According to LAK ΔSCF on r2SCAN geometries, a Zn atom (neighbours O at 1.93, 1.93, 1.95 and 2.17 Å; nearest metal Ga at 2.85 Å; 2.53 Å from the defect) at interstitial H (charge +1; as a hydroxyl; nearest metals Ga at 2.5 Å, Zn at 2.5 Å, Zn at 2.9 Å, In at 3.1 Å and In at 3.4 Å) in amorphous InGaZnO4 of low density (5.24 g/cm³) (remark: not checked against measurements; a learned potential made the glass; without the cell's charged background, about 0.2 eV higher per unit of positive charge) has a ΔEB(Zn 2p) with respect to the pristine-film Zn average of 0.57 eV.

According to r2SCAN ΔSCF, a random atom in amorphous In-Ga-Zn oxide (In:Ga:Zn = 1:1:4) (defect-free) (remark: not checked against measurements; a learned potential made the glass) has a Zn 2p core-level binding energy shift relative to the Zn average in the defect-free film (minimum over 8 sites) of -0.20 eV, a Zn 2p chemical shift with respect to the average Zn 2p binding energy in the defect-free film, highest of 8 sites of 0.43 eV and a Zn 2p XPS BE shift variability between sites (1 SD, n = 8) of 0.20 eV.

According to PBEsol ΔSCF on HSE06 geometries, a Zn atom (bonded to 4 O at 1.92 to 2.00 Å; 2.4 Å from the defect's centre; 0.4 Å into the amorphous InGaZnO4 from the interface) at an O vacancy with added 2 H (charge +2; 1.0 Å into the amorphous SiO2 from the interface) in a stack of a-SiO2 on a-InGaZnO4 (remark: atoms' shifts narrowly missed their lab check; one small model of the interface; includes a wider rearrangement of the stack) has an EB − ⟨EB⟩ for Zn 2p (average taken inside the amorphous InGaZnO4 without the defect) of 0.56 eV, an initial-state (IS) core-level shift ΔEIS of Zn 2p, with the mean binding energy inside the defect-free amorphous InGaZnO4 taken as zero of 0.39 eV and a Zn 2p CLS, screening part (ref. mean line inside defect-free a-InGaZnO4) of 0.17 eV.

At the r2SCAN ΔSCF level, a Zn atom (neighbours O at 1.79, 1.92 and 1.98 Å; nearest metal Zn at 2.58 Å; 2.53 Å from the defect) at an O vacancy (charge +2; the missing O was bonded to 4 Zn; nearest metals Zn at 2.4 Å, Zn at 2.5 Å, Zn at 2.5 Å, Zn at 2.6 Å and Zn at 2.8 Å) in amorphous ternary oxide containing indium and zinc in a mole ratio of 1 to 3 (remark: not checked against measurements; a learned potential made the glass; without the cell's charged background, about 0.2 eV higher per unit of positive charge) shows a ΔEB(Zn 2p) with respect to the pristine-film Zn average of 0.53 eV.